Computed values

compound  space group  system  functional  result  measured
Ta10NbPd  P4/mmm  -  DFT (r2SCAN)  mean atomic volume 17.7 Å³/atom  -
4H-AlN  P63mc  -  hybrid DFT (HSE06)  calculated smallest direct band-gap energy Eg,dir 5.57 eV  AlN (4H, P63mc): band gap = 5.9 eV (film, 298 K, approximate value, epitaxial layer on 4H-SiC, reflectance spectra)
CoBe  Pm-3m  (310) surface, no spin  DFT (r2SCAN)  specific surface energy 3.11 J/m²  -
orthorhombic Pb2MgWO6  -  -  r²SCAN+rVV10  net spin moment 0.00 μB/atom  -
Ta3Co2Si  Fd-3m  -  DFT (r2SCAN)  formation enthalpy -0.36 eV per atom  -
Tm5Ru2  C2/c  (11-1) slab  DFT (r2SCAN)  work function Φ 3.13 eV  -
Hf2Zr5InC6Bi  P3m1  -  DFT (r2SCAN)  volumetric mass density 8.73 g/cm³; cohesive energy of the solid 6.98 eV per atom; electronic DOS g(EF) 0.284 per eV per atom  -
HfIr3  P63/mmc  -  DFT (r2SCAN)  majority-minus-minority spin polarisation of the current 0.00 %; lowest intraband plasma frequency over all polarization directions 4.57 eV; free-carrier plasma frequency along the direction where it is highest 4.87 eV; ρλ product 10.9 10⁻¹⁶ Ω m²; ρ0λ along the optimal transport axis 9.0 10⁻¹⁶ Ω m²; ρλ figure of merit along the least favorable axis 12.1 10⁻¹⁶ Ω m²  -
K2YScSe4  P2/m  -  hybrid DFT (HSE06)  calculated band-gap energy 2.50 eV  -
TlCaVO4  Pnma  -  DFT (r2SCAN)  calculated band-gap energy 3.14 eV  -
LiMgZnAlS4  I-4  -  DFT (r2SCAN)  net spin moment 0.00 μB/atom  -
Cu2Ge3O8  C2/m  (001) slab  r²SCAN+U+rVV10  specific surface energy 0.35 J/m²  -